Cd₂Zn₆SeS₅Te₂ in #35; PBE+D3(BJ); CdZn₃Se₃Te–CdZn₃S₃Te mixing energy (Pmm2 endmembers as reference): 1.920 meV atom⁻¹